DFT results

compound	system	method	remark	result
OH-terminated amorphous HfO2 (6.7 OH nm⁻²)	reaction O-H* + butanal → O-(butanal·H)*, 1.19 nm² cell, gas at 10 Pa	transition-state theory on rev-vdW-DF2//r2SCAN+rVV10	this method missed its lab check on sticking probabilities; one patch of a glass that a learned potential made; other bonds change too; with estimated vibrations	log10 of the rate constant of the reaction from the adsorbed state in s⁻¹ (250 °C) 5.6
Re at the coincidence interface of Mo(110) with Ta-terminated WC-type TaN(0001)	most stable site, one solute atom per 1.05 nm², matched at 15:14 surface cells, rotated by 0.4°, TaN strained by 1.4% and -0.7%	r2SCAN meta-GGA	an idealized interface, with no sites tried inside the TaN	shortest Re-Mo distance from the solute 2.65 Å; shortest Re-Ta distance from the solute 2.79 Å; Bader charge of the Re solute -0.97 e; Voronoi volume of the Re solute 16.0 Å³
4H-SiC	chlorine–nitrogen complex (ClC–NC), 4H polytype, charge +2, on the C site with 4 Si at 1.88 to 1.90 Å	r2SCAN meta-GGA	-	Bader charge of C (mean over 2 atoms 3.4 Å from the defect's centre) -2.74 e; Bader charge of Si (one atom 3.5 Å from the defect's centre) 2.73 e; Bader charge of C (one atom 3.5 Å from the defect's centre) -2.72 e; Bader charge of Si (one atom 3.7 Å from the defect's centre) 2.24 e; Bader charge of C (one atom 3.9 Å from the defect's centre) -2.73 e; Bader charge of C (one atom 4.0 Å from the defect's centre) -2.72 e
amorphous InGaZnO4 (cooled at 270 K/ps)	H atom (neighbours Ga at 1.52 Å (which has 3 O); nearest O at 2.22 and 2.57 Å) at interstitial H (charge -1; as H on metal; nearest metals Ga at 1.5 Å, Zn at 2.5 Å, In at 2.6 Å, Zn at 2.9 Å and In at 3.3 Å)	r2SCAN meta-GGA	such values missed their lab check, which had only other elements; a learned potential made the glass; usually not the lowest form at this charge	quadrupole coupling C_Q of ²H 0.083 MHz; field-gradient asymmetry η 0.07